| Formula | Symmetry | System | Method | Remark | Result |
|---|---|---|---|---|---|
| CaGe3S4 | Pm, #6 | Cu_Ca defect, 1 out of 4 | hybrid DFT (HSE06) | - | calculated maximum gap around the Fermi energy 0.773 eV; calculated electronic gap between occupied and empty levels 0.000 eV |
| MnGaSi | I4/mmm | (101) surface, 8.7 Å film | DFT (r2SCAN) | doubtful | work function Φ 4.30 eV |
| Au3Sb2 | Ibam | Ga substituting for Sb, 1 in 12 | DFT (r2SCAN) | - | substitution energy -0.45 eV |
| GaMnV | I4mm, #107 | neutral vanadium-on-Ga antisite defect, 27-atom supercell, referenced to the pure elements | PET-OMat-S (machine-learned potential) | - | energy of formation 0.05 eV |
| Rh8V3W | C2/m, #12 | - | r2SCAN+SOC | doubtful: it includes the strain energy of another functional's geometry | ΔH_mix relative to WRh2 (I4/mmm) and VRh2 (I4/mmm) 0.702 meV atom⁻¹ |
| Sr2PbO4-type cadmium stannate | - | - | r2SCAN0 | - | calculated maximum gap around the Fermi energy 3.170 eV; calculated electronic gap between occupied and empty levels 3.170 eV |
| CaCo5Zn7 | C2 | neutral Co vacancy (next to 3 Co and 7 Zn), 26-atom cell | HSEsol | - | density of states within about 0.4 eV of the Fermi energy 0.265 states/eV per atom; spin polarization near the Fermi level 9.05 %; net spin magnetisation per cell 14.83 Bohr magnetons; maximum site-projected spin moment 2.090 Bohr magnetons |
| I2S2Ti | C2/m, #12 | 2D sheet, 3-layer-thick film | TASK | - | ionisation energy 6.08 eV |